First-principles data

ZrHf4N4 (No. 87)
functional: GGA-PBEsol
lowest optical phonon at the zone centre (negative if imaginary): 128.7 cm⁻¹

arsenopyrite-type FeAsTe, ε_[010] = -1%, uniaxial
functional: WC
calculated band gap: 0.67 eV

ordered Sn0.5Si0.5O2 (No. 65), (001) biaxial strain, ε = -1.5%
functional: QSGW
calculated band gap: 5.91 eV

In6AlP7 (I-4m2)
functional: PET-MAD-S 1.6 (machine-learned potential)
energy of formation: -0.42 eV/atom

ZnBe5 (No. 216)
functional: OFR2
calculated band gap: 0.00 eV

PtPd5Ta4 (No. 65)
functional: GGA-PBEsol
longitudinal speed of sound in a polycrystal: 4.697 km/s
transverse speed of sound in a polycrystal: 2.385 km/s
elastic Debye temperature: 318.7 K

Cd2YbSb2 (No. 164)
functional: MACE-MPA-0 (machine-learned potential)
lowest optical phonon at the zone centre (negative if imaginary): 44.57 cm⁻¹

AlZnPSe (No. 160)
functional: PET-OMAD-S (machine-learned potential)
elastic constant C44: 32.47 GPa
Poisson's ratio (Hill average): 0.283
longitudinal speed of sound in a polycrystal: 5.557 km/s
transverse speed of sound in a polycrystal: 3.055 km/s
elastic Debye temperature: 365.9 K

GeSi10C (No. 156)
functional: GFN1-xTB (tight binding)
calculated band gap: 0.00 eV

AlAsO4 (No. 109)
functional: GGA-PBEsol
remark: doubtful: two programs disagree under PBEsol
calculated band gap: 0.68 eV

WRh6Sn (P4/mmm)
functional: HSE06 hybrid DFT
density of states within about 0.2 eV of the Fermi level: 0.381 states/eV per atom

RbSnAs (P3m1)
functional: WC
energy of formation: -0.37 eV/atom

AlCuNiMo (No. 216)
functional: DFT-LDA
density of states within about 0.2 eV of the Fermi level: 1.314 states/eV per atom
mean Fermi velocity: 2.121 10⁵ m/s
largest spin moment on one atom: 0.000 μB

NiPt3Fe2 (No. 12)
functional: PET-OMat-S (machine-learned potential)
volume: 13.1 Å³/atom

Nb3C2 (C2/m)
functional: GGA-PBEsol
lowest optical phonon at the zone centre (negative if imaginary): 167.4 cm⁻¹
electron-phonon coupling constant λ: 0.445
electrons' mean free path at 300 K: 4.633 nm

HgCd2S2Te (No. 119)
functional: AK13
calculated smallest direct gap: 1.308 eV